DFT results

[rev-vdW-DF2] Sb in place of one Pd atom 1.9 Å below the Pd(100) surface: Δz of Sb from the topmost clean-surface atoms (positive outward) = -1.82 Å, shift of Sb from its lattice site = 0.11 Å, shortest Sb–Pd distance = 2.75 Å, Bader charge of the antimony atom = 0.83 e, maximum host-atom displacement = 0.09 Å
[rev-vdW-DF2] one antimony atom replacing a host atom in the outermost atomic plane of the stepped (321) face of molybdenum: Δz of Sb from the topmost clean-surface atoms (positive outward) = 0.47 Å, shift of Sb from its lattice site = 0.49 Å, shortest Sb–Mo distance = 2.78 Å, Bader charge of the antimony atom = -0.42 e, maximum host-atom displacement = 0.13 Å
[rev-vdW-DF2] antimony incorporated at one Si lattice site 0.4 Å beneath the ZrSi2(021) surface (Si-terminated), axes c < a < b: Δz of Sb from the topmost clean-surface atoms (positive outward) = -0.01 Å, shift of Sb from its lattice site = 0.40 Å, shortest Sb–Si distance = 2.80 Å, shortest Sb–Zr distance = 2.96 Å, Bader charge of the antimony atom = -0.45 e, maximum host-atom displacement = 0.05 Å
[rev-vdW-DF2] substitutional Sb on the Rh site 3.3 Å below the Si-terminated (011) surface of MnP-type RhSi, indices refer to a cell with b < a < c (remark: a whole plane shifted sideways, so it may depend on the slab's size; metastable, as a structure with a displaced host atom lies lower): Δz of Sb from the topmost clean-surface atoms (positive outward) = -3.13 Å, shift of Sb from its lattice site = 0.23 Å, shortest Sb–Si distance = 2.69 Å, shortest Sb–Rh distance = 2.74 Å, Bader charge of the antimony atom = 0.28 e, maximum host-atom displacement = 0.60 Å
[rev-vdW-DF2] one Sb atom filling a single Ta vacancy 1.3 Å beneath the Al-terminated (110) facet of Al3Ta, structural relaxation displaces antimony from the site: Δz of Sb from the topmost clean-surface atoms (positive outward) = 0.70 Å, shift of Sb from its lattice site = 1.96 Å, shortest Sb–Al distance = 2.83 Å, Bader charge of the antimony atom = -0.79 e, maximum host-atom displacement = 0.34 Å
[rev-vdW-DF2] Al/Sc-terminated Al3Sc(111) with one Sc atom 4.9 Å below the surface replaced by Sb: Δz of Sb from the topmost clean-surface atoms (positive outward) = -4.50 Å, shift of Sb from its lattice site = 0.42 Å, shortest Sb–Al distance = 2.78 Å, Bader charge of the antimony atom = -1.02 e, maximum host-atom displacement = 0.23 Å
[rev-vdW-DF2] single substitutional Sb impurity in the surface plane of Cu(110): Δz of Sb from the topmost clean-surface atoms (positive outward) = 0.52 Å, shift of Sb from its lattice site = 0.52 Å, shortest Sb–Cu distance = 2.64 Å, Bader charge of the antimony atom = 0.04 e, maximum host-atom displacement = 0.06 Å
[rev-vdW-DF2] single substitutional Sb impurity in the surface plane of Ru(10-10): Δz of Sb from the topmost clean-surface atoms (positive outward) = 0.44 Å, shift of Sb from its lattice site = 0.44 Å, shortest Sb–Ru distance = 2.78 Å, Bader charge of the antimony atom = 0.19 e, maximum host-atom displacement = 0.11 Å
[rev-vdW-DF2] Al/Co-terminated CoAl(110) with one Co atom 2.1 Å below the surface replaced by Sb (remark: metastable, as a structure with a displaced host atom lies over 1 eV lower): Δz of Sb from the topmost clean-surface atoms (positive outward) = -1.67 Å, shift of Sb from its lattice site = 0.47 Å, shortest Sb–Co distance = 2.51 Å, shortest Sb–Al distance = 2.65 Å, Bader charge of the antimony atom = -0.77 e, maximum host-atom displacement = 0.67 Å
[rev-vdW-DF2] Sb in place of one W atom in the top plane of the W(100) surface: Δz of Sb from the topmost clean-surface atoms (positive outward) = 0.46 Å, shift of Sb from its lattice site = 0.51 Å, shortest Sb–W distance = 2.96 Å, Bader charge of the antimony atom = -0.22 e, maximum host-atom displacement = 0.28 Å
[rev-vdW-DF2] substitutional Sb at the Ti site 1.0 Å below the Si-terminated C54-TiSi2(111) surface, unit cell with a < b < c, Sb leaves the site during geometry optimization (remark: the clean surface is partly reconstructed): Δz of Sb from the topmost clean-surface atoms (positive outward) = 1.07 Å, shift of Sb from its lattice site = 2.09 Å, shortest Sb–Si distance = 2.62 Å, Bader charge of the antimony atom = 0.05 e, maximum host-atom displacement = 0.33 Å
[rev-vdW-DF2] single substitutional Sb impurity in the surface plane of Nb(110): Δz of Sb from the topmost clean-surface atoms (positive outward) = 0.34 Å, shift of Sb from its lattice site = 0.34 Å, shortest Sb–Nb distance = 3.00 Å, Bader charge of the antimony atom = -0.82 e, maximum host-atom displacement = 0.13 Å
[rev-vdW-DF2] one Sb atom filling a single Co vacancy 0.7 Å beneath the Si-terminated (111) facet of CoSi2, structural relaxation displaces antimony from the site: Δz of Sb from the topmost clean-surface atoms (positive outward) = 1.59 Å, shift of Sb from its lattice site = 2.28 Å, shortest Sb–Si distance = 2.69 Å, Bader charge of the antimony atom = 0.06 e, maximum host-atom displacement = 0.07 Å
[rev-vdW-DF2] Sb_W in WSi2(112) (tetragonal, Si-terminated, site depth 5.1 Å): Δz of Sb from the topmost clean-surface atoms (positive outward) = -4.89 Å, shift of Sb from its lattice site = 0.24 Å, shortest Sb–Si distance = 2.72 Å, shortest Sb–W distance = 3.05 Å, Bader charge of the antimony atom = 0.14 e, maximum host-atom displacement = 0.39 Å
[rev-vdW-DF2] Sb substituting for one Ti atom at a depth of 2.2 Å in Ti(0001) (remark: magnetic, but relaxed without spin): Δz of Sb from the topmost clean-surface atoms (positive outward) = -2.26 Å, shift of Sb from its lattice site = 0.10 Å, shortest Sb–Ti distance = 2.83 Å, Bader charge of the antimony atom = -1.61 e, maximum host-atom displacement = 0.13 Å